Calculated properties

We ran r2SCAN-D4//PBE0-D3(BJ) on the gas-phase reaction Zn(acac)2 + HF → ZnF(acac) + Hacac (acac: acetylacetonato) (remark: not checked against measurements) and found that its reaction enthalpy at 298 K is 56.8 kJ/mol. We ran CCSD(T)//ωB97X-D3(BJ) on the metathesis reaction Al(C2H5)3 + Al(CH3)3 → Al(C2H5)2(CH3) + Al(C2H5)(CH3)2 in the gas phase (remark: not checked against measurements) and found that its reaction enthalpy at 298 K is -0.2 kJ/mol. When the gas-phase reaction Ge(iPr-amd)2 + H2O → Ge(OH)(iPr-amd) + HiPr-amd (iPr-amd: N,N'-diisopropylacetamidinato) is calculated with ωB97M(2)//PBE0-D3(BJ) (remark: not checked against measurements), the reaction enthalpy at 298 K is -16.6 kJ/mol. We ran PBE0-D3(BJ) on the gas-phase reaction ZrBr4 + HF → ZrFBr3 + HBr (remark: not checked against measurements) and found that its reaction enthalpy at 298 K is -15.1 kJ/mol and its reaction entropy at 298 K and 1 bar is 21 J/(mol K). When the gas-phase protolysis Ir(MeCp)(cod) + HCl → Ir(cod)Cl + MeCpH (MeCpH: 1-methylcyclopentadiene, cod: 1,5-cyclooctadiene) is calculated with PBE0-D3(BJ)//ωB97X-D3(BJ) (remark: the same calculation in ωB97M-V missed its lab check on transition metals' reaction enthalpies), the reaction enthalpy at 298 K is 101.6 kJ/mol. We ran CCSD(T)//ωB97X-D3(BJ) on the insertion reaction Nb(CH3)3Cl2 + SiH2 → Nb(SiH2CH3)(CH3)2Cl2 in the gas phase (remark: the same calculation in ωB97M-V missed its lab check on transition metals' reaction enthalpies) and found that its reaction enthalpy at 298 K is -240.5 kJ/mol. We ran r2SCAN-D4//ωB97X-D3(BJ) on the gas-phase oxidative addition Rh(C2H4)(acac) + SiH4 → RhH(C2H4)(SiH3)(acac) (acac: acetylacetonate) (remark: the same calculation in ωB97M-V missed its lab check on transition metals' reaction enthalpies; the bond is only partly broken in the product) and found that its reaction enthalpy at 298 K is -173.1 kJ/mol. We ran ωB97M-V//ωB97X-D3(BJ) on the gas-phase reaction Si(OCH3)3(CH2CH2CH3) + SiH(OSiH3)3 → Si(OCH3)2(CH2CH2CH3)(Si(OSiH3)3) + CH3OH (second reactant: a molecular model of a hydride; surface modeled: silica) (remark: not checked against measurements) and found that its reaction enthalpy at 298 K is 136.4 kJ/mol, its Gibbs energy of reaction at 100 °C and 1 bar is 141.1 kJ/mol, its Gibbs energy of reaction at 200 °C and 1 bar is 142.4 kJ/mol, its Gibbs energy of reaction at 300 °C and 1 bar is 143.7 kJ/mol and its Gibbs energy of reaction at 400 °C and 1 bar is 144.9 kJ/mol.